Simulation summary

C7H7NO2Te4 (P21/c) / r2SCAN+D3(BJ) / energy of formation: 0.00 eV/atom